{"formula": "hexagonal VCoGe", "sg": "P6_3/mmc, hexagonal", "case": "biaxially strained by -2.4% in the (0001) plane, cell otherwise fixed", "xc": "r2SCAN meta-GGA", "average nearest-neighbor distance ⟨d_NN⟩ [angstrom]": 2.381, "shortest Ge–neighbor distance in the first coordination shell [angstrom]": 2.302, "largest Ge–ligand distance in the first coordination shell [angstrom]": 2.629}
{"formula": "Ni2AgCuIn2", "sg": "P3m1", "case": "-3% biaxial strain in the (11-20) plane, other dimensions held", "xc": "r2SCAN meta-GGA", "average nearest-neighbor distance ⟨d_NN⟩ [angstrom]": 2.554, "shortest Cu–neighbor distance in the first coordination shell [angstrom]": 2.523, "largest Cu–ligand distance in the first coordination shell [angstrom]": 3.157}
{"formula": "tetragonal Pd2PtAu", "sg": "P4/mmm, tetragonal", "case": "at the lattice parameters of Pd2CoAu", "xc": "DFT (PBEsol)", "average nearest-neighbor distance ⟨d_NN⟩ [angstrom]": 2.697, "average nearest-neighbor distance at the 12-coordinate Pt site [angstrom]": 2.705}
{"formula": "rhombohedral La2Al2S", "sg": "R-3m, rhombohedral", "case": "at the lattice parameters of La2Al2Se", "xc": "r2SCAN meta-GGA", "average nearest-neighbor distance ⟨d_NN⟩ [angstrom]": 2.864, "average nearest-neighbor distance at the 6-coordinate S site [angstrom]": 3.071}
{"formula": "orthorhombic SrMn2NAs", "sg": "Cmcm, orthorhombic", "case": "at the lattice parameters of CaMn2NAs", "xc": "DFT (PBEsol)", "average nearest-neighbor distance ⟨d_NN⟩ [angstrom]": 2.068, "average nearest-neighbor distance at the 4-coordinate Sr site [angstrom]": 2.584}
{"formula": "orthorhombic YErC4", "sg": "Cmmm, orthorhombic", "case": "at the lattice parameters of LaYC4", "xc": "DFT (PBEsol)", "average nearest-neighbor distance ⟨d_NN⟩ [angstrom]": 1.708, "average nearest-neighbor distance at the 10-coordinate Er site [angstrom]": 2.702}
{"formula": "tetragonal Cd2AsI", "sg": "I-42d, tetragonal", "case": "at the lattice parameters of Cd2AsBr", "xc": "HSE06 hybrid DFT", "average nearest-neighbor distance ⟨d_NN⟩ [angstrom]": 2.647, "average nearest-neighbor distance at the 4-coordinate I site [angstrom]": 3.006}
{"formula": "cubic RbNaTa2O6", "sg": "Fm-3m, cubic", "case": "at the lattice parameters of KNaTa2O6", "xc": "HSE06 hybrid DFT", "average nearest-neighbor distance ⟨d_NN⟩ [angstrom]": 2.147, "average nearest-neighbor distance at the 12-coordinate Rb site [angstrom]": 2.804}